Computed values

With HSE06, we obtain for a (001)-oriented surface of IrBi2 intermetallic (space group C2/m, monoclinic) (17.5 Å slab) a workfunction of 3.9 eV.

With r²SCAN, we obtain for a (010)-oriented surface of Mg8Au3Bi2 intermetallic (space group Cmmm, orthorhombic) (14.6 Å slab) a workfunction of 4.5 eV.

With r²SCAN, we obtain for a (100)-oriented surface of YCu2Zn intermetallic (space group Pnma, orthorhombic) (6.8 Å slab) a workfunction of 4.2 eV.

Calculations on a (100)-oriented surface of Ta5Co intermetallic (space group C2/m, monoclinic) (14.4 Å slab) with HSE06 yield a workfunction of 4.0 eV.